iridium [Fm-3m], S randomly substituted for Ir, 2.9 per 100 lattice sites; DFT-PBEsol (remark: not fully relaxed); smallest nearest-neighbour separation between sulfur atoms: 2.91 angstrom; minimum interatomic distance r_min for S-Ir pairs: 2.30 angstrom; smallest nearest-neighbour separation between iridium atoms: 2.64 angstrom